{"compound": "bare, unpassivated (001) surface of the C54 polymorph of TiSi₂", "system": "surface Ti atom (bonded to 7 Si, and to N of the adsorbate; 0.2 Å above the adsorbate-free surface's top heavy atom) beside intact adsorbed SiMe3(NMe2), adsorbate coverage of 0.64 per nm²", "method": "PBEsol ΔSCF on r2SCAN+rVV10 geometries", "remark": "its lab check passed, but had no case like this; the thin slab distorts; the surface is metastable, as it has a lower form; its calibration, in a metal, may not carry over; a bond of the surface opens", "core-level Ti 2p3/2 binding energy (from the Fermi level, calibrated to one measured line) [eV]": 454.09}